Simulation summary

- PdTa2Se7 (C2/m): r2SCAN+rVV10 formation energy -0.7 eV/atom
- SrGe2 (P-3m1): DFT-r2SCAN formation energy -0.6 eV/atom
- Pu2Cs3Cl7 (I4/mmm): r2SCAN+rVV10 formation energy -2.3 eV/atom
- NiMn2CrN (P-4m2): DFT-r2SCAN formation energy -0.3 eV/atom
- K5RbBr6 (C2/m): r2SCAN+rVV10 formation energy -2.0 eV/atom
- Sc6Fe2Ru (Immm): DFT-r2SCAN formation energy -0.1 eV/atom
- Ga2CuIr2MnTi2 (P-4m2): DFT-r2SCAN formation energy -0.6 eV/atom
- Cr2PbRb3Br9 (Cm): r2SCAN+U+rVV10 formation energy -1.4 eV/atom
- PdMoTi3 (Cmcm): DFT-r2SCAN formation energy -0.3 eV/atom
- Sc2Cu4Zn3 (C2/m): DFT-r2SCAN formation energy -0.2 eV/atom
- Mn5Pd6Au (Immm): DFT-r2SCAN formation energy -0.5 eV/atom
- EuSrH2Br2 (P4mm): DFT-r2SCAN formation energy -1.6 eV/atom
- MnBiRbI6 (P312): r2SCAN+U+rVV10 formation energy -0.9 eV/atom
- C5H6Cl3GeN (P21/c): r2SCAN+rVV10 formation energy -0.3 eV/atom
- Ca5Sb3O (I4/mcm): r2SCAN+rVV10 formation energy -1.7 eV/atom
- C6H4Br2 (P21/c): r2SCAN+rVV10 formation energy 0.0 eV/atom